1. YScTa2O8 (P2): PBE hole mass (harmonic mean over directions) 2.937 m_e, energy of mixing from YTaO4 and ScTaO4 in the P2/c structure 18.39 meV/atom
2. tungsten(IV) telluride, Nb_W in a sheet, doped with 12.5% niobium: PBE work function 4.57 eV
3. PtNiGe2 (P21/m), (010) surface, 5.4 Å film: PBE work function 4.60 eV
4. β-NaFeO2-type magnesium silicon nitride, Si_i^×, 32-atom host supercell, chemical potentials taken from the elemental phases: r²SCAN defect formation energy 8.74 eV